First-principles data

Crystal  Symmetry  System  Method  Remark  Binding-energy shift of the Cu 2p photoemission peak from its position in the defect-free material [eV]
copper oxide (Cu2O)  #224  Cu-site Zn, charge -1, atom: Cu with 2 O at 1.89 Å and 1 Zn at 2.48 Å, 2.5 Å from the defect  PBEsol ΔSCF on r2SCAN geometries  such values missed their lab check, which had only other elements; less sure, as charge may have moved towards the hole  -0.82